Simulation summary

PBEsol+SOC run on AuIn2 in Fm-3m finished: Drude plasma energy = 7.1 eV, rms Fermi velocity = 1.12 ×10⁶ m/s, electronic density of states N(EF) for both spin directions = 0.35 per eV per atom, electron-phonon interaction constant λel-ph = 0.39, transport e-ph coupling strength (λtr) = 0.36, phonon energy at which the cumulative transport electron-phonon coupling reaches half its total = 9.4 meV
r²SCAN run on Cr4Se8Si in No. 216, calculated at 300 K finished: phononic part of the thermal conductivity = 7.7 W/(m·K), lattice thermal conductivity κ_pure of isotopically pure material = 7.8 W/(m·K), lattice thermal conductivity including grain-boundary scattering (100 nm grains) = 3.3 W/(m·K), lattice thermal diffusivity = 4.3 mm²/s, heat capacity at constant volume (Cv) = 1.77 MJ/(m³ K), anharmonic phonon linewidth as a percentage of phonon frequency (weighted by heat capacity) = 0.84
r²SCAN run on alpha-bismuth sesquioxide, calculated at 300 K finished: phononic part of the thermal conductivity = 1.8 W/(m·K), lattice thermal conductivity κ_pure of isotopically pure material = 1.8 W/(m·K), lattice thermal conductivity including grain-boundary scattering (100 nm grains) = 1.5 W/(m·K), lattice thermal diffusivity = 0.86 mm²/s, heat capacity at constant volume (Cv) = 2.14 MJ/(m³ K), anharmonic phonon linewidth as a percentage of phonon frequency (weighted by heat capacity) = 4.3
r²SCAN run on thallium pentaphosphide (TlP5) in No. 26 (remark: signs depend on the cell's orientation) finished: piezoelectric modulus e15 = -0.03 C/m², piezoelectric modulus e24 = 0.16 C/m², piezoelectric modulus e31 = 0.08 C/m², piezoelectric modulus e32 = 0.10 C/m², piezoelectric modulus e33 = -0.28 C/m²